## Al3InN4 (Pm)
GLLB-SC results
hole mass (harmonic mean over directions): 0.781 m_e

## PbS, free-standing 2D crystal
GGA-PBE results
electron effective mass: 0.16 m_e

## HfTi2Se5Te, sheet, on the lattice of HfZr2Se5Te
GGA-PBE results
calculated band gap: 0.0 eV

## SnSi5Ge6 (P3m1), biaxially strained by +1.5% in the (0001) plane
HSE06 hybrid DFT results
calculated band gap: 0.0 eV

## ZrTiCrN3 (Imm2), biaxially strained by +2% in the (001) plane
GGA-PBE results
lattice constant a: 3.135 Å
lattice constant b: 4.484 Å
lattice constant c: 9.026 Å
density: 6.101 g/cm³
mean distance to the nearest neighbour: 2.128 Å
shortest distance from Cr to its first shell of neighbours: 2.093 Å

## AlInPAs (R3m), in the InGaPAs lattice
SevenNet-l3i5 (machine-learned potential) results
remark: without LO-TO splitting
highest zone-center phonon: 349 cm-1

## TiNbAl2 (P3m1)
GGA-PBEsol results
calculated band gap: 0.0 eV

## BiBa2ScO6 (P4/mmm), P4/mmm ordering, 67% unlike pairs
MACE-MPA-0 (machine-learned potential) results
formation energy: -2.5 eV/atom